compound; space group; theory; result
Sc4GeSe3; I4/mmm; r2SCAN; "ω_p 4.2 eV; rms Fermi velocity √⟨v_F²⟩ 0.58 ×10⁶ m/s; N_↑(E_F) + N_↓(E_F) 0.41 per eV per atom; dimensionless electron–phonon coupling (EPC) strength λ 0.30; electron-phonon coupling parameter for transport 0.39; λ_tr-weighted median phonon energy 21 meV"
NbCuSi2; P4/nmm, No. 129; r2SCAN; "ω_p (E ∥ a) 2.1 eV; plasma frequency ω_p along c 2.5 eV"
YbIrIn5; P4/mmm; r2SCAN; "ω_p 4.3 eV; rms Fermi velocity √⟨v_F²⟩ 0.65 ×10⁶ m/s; ω_log 9.3 meV; ħω̄_2 11 meV; EPC constant λ × second moment of the phonon energy ⟨ω²⟩ 32 meV²; phonon energy ħω where cumulative λ(ω) reaches λ/2 10 meV"
WMo; Fd-3m; PBEsol with spin–orbit coupling; "ω_p 7.1 eV; rms Fermi velocity √⟨v_F²⟩ 0.81 ×10⁶ m/s; N_↑(E_F) + N_↓(E_F) 0.45 per eV per atom; dimensionless electron–phonon coupling (EPC) strength λ 0.32; electron-phonon coupling parameter for transport 0.32; λ_tr-weighted median phonon energy 21 meV"
Tb2Au2In; P4/mbm, No. 127; r2SCAN; "ω_p (E ∥ a) 2.9 eV; plasma frequency ω_p along c 5.2 eV"
Tm2Pd2Pb; P4/mbm, No. 127; r2SCAN; "ω_p (E ∥ a) 3.9 eV; plasma frequency ω_p along c 5.8 eV"
Zr4C2SbSe; P-6m2; PBEsol with spin–orbit coupling; "ω_p 4.0 eV; rms Fermi velocity √⟨v_F²⟩ 0.55 ×10⁶ m/s; N_↑(E_F) + N_↓(E_F) 0.34 per eV per atom; dimensionless electron–phonon coupling (EPC) strength λ 0.37; electron-phonon coupling parameter for transport 0.39; λ_tr-weighted median phonon energy 18 meV"
Ti6Si2B; P-62m; r2SCAN; "ω_p 3.0 eV; rms Fermi velocity √⟨v_F²⟩ 0.32 ×10⁶ m/s; ω_log 29 meV; ħω̄_2 33 meV; EPC constant λ × second moment of the phonon energy ⟨ω²⟩ 220 meV²; phonon energy ħω where cumulative λ(ω) reaches λ/2 29 meV"